When the reaction SiMe3(NMe2) → SiMe3* + NMe2* (opening one of the surface's Si-O bonds; SiMe3(NMe2) = (dimethylamino)trimethylsilane) on amorphous SiO2 with 4.1 × 10¹⁴ F atoms/cm² (surface cell area 1.45 nm², p = 10 Pa) is calculated with transition-state theory on HSE06-D3(BJ)//r2SCAN+rVV10 (remark: r2SCAN+rVV10 missed its lab check on sticking probabilities; an unconfirmed saddle; one patch of a glass that a learned potential made; the slab has a lower form; with estimated vibrations), the Arrhenius parameter E_a for the rate constant from the adsorbed state at 250 °C is 1.17 eV, the base-10 logarithm of the unimolecular rate constant from the adsorbed state in s⁻¹ at 250 °C is -0.8, the common logarithm of the rate coefficient for the reverse process (per second) at 250 °C is -4.8 and the log10 of the reactive sticking probability at 250 °C is -12.6.
We ran transition-state theory on optB88-vdW//r2SCAN+rVV10 on the reaction [C2H4S2]H* + HfCl4 → [C2H4S2]HfCl3* + HCl at a full inhibitor layer of 1,2-ethanedithiol (bound by ethanedithiol + NH2* → C2H5S2* + NH3; 3.4 per nm²), less one molecule per cell, on amorphous Si3N4 with 4.3 NH2 and 4.3 NH per 100 Å² of surface (surface cell area 1.16 nm², p = 10 Pa) (remark: not checked against measurements; a lower path may exist; its edge-sharing tetrahedra may be unusually reactive; one patch of a glass that a learned potential made; the reference layer relaxed to a lower form; the slab has a lower form; with estimated vibrations) and found that its Arrhenius parameter E_a for the rate constant from the adsorbed state at 250 °C is 1.36 eV, its base-10 logarithm of the unimolecular rate constant from the adsorbed state in s⁻¹ at 250 °C is 0.1, its common logarithm of the rate coefficient for the reverse process (per second) at 250 °C is 9.9 and its log10 of the reactive sticking probability at 250 °C is -6.1.
We ran transition-state theory on r2SCAN+rVV10 on the reaction [C2H5O]* + MoO2Cl2 → Cl* + [C2H5O]MoO2Cl at a full inhibitor layer of ethanol (bound by EtOH + OH* → C2H5O* + H2O; 5.4 per nm²) on a-Al2O3 (7.2 OH/nm²) (surface cell area 1.11 nm², p = 10 Pa) (remark: not checked against measurements; an unconfirmed saddle; one patch of a glass that a learned potential made; the slab has a lower form; with estimated vibrations) and found that its Arrhenius parameter E_a for the rate constant from the adsorbed state at 400 °C is 0.46 eV, its log10 of the first-order pre-exponential factor for reaction of the adsorbed species in s⁻¹ at 400 °C is 13.2, its base-10 logarithm of the unimolecular rate constant from the adsorbed state in s⁻¹ at 400 °C is 9.8, its common logarithm of the rate coefficient for the reverse process (per second) at 400 °C is 10.7 and its log10 of the reactive sticking probability at 400 °C is -1.8.
When the reaction Mo(PhEt)2 → C16H19Mo* + H* (by C-H scission, on the surface's metal atoms; Mo(PhEt)2 = bis(ethylbenzene)molybdenum) at a full inhibitor layer of bis(dimethylamino)dimethylsilane (bound by SiMe2(NMe2)2 → SiC4H12N* + C2H6N*; 1.1 per nm²) on pristine TiN(100) (surface cell area 1.78 nm², p = 10 Pa) is calculated with transition-state theory on rev-vdW-DF2//r2SCAN+rVV10 (remark: not checked against measurements; with estimated vibrations), the Arrhenius parameter E_a for the rate constant from the adsorbed state at 250 °C is 1.78 eV, the base-10 logarithm of the unimolecular rate constant from the adsorbed state in s⁻¹ at 250 °C is -4.3 and the common logarithm of the rate coefficient for the reverse process (per second) at 250 °C is 11.7.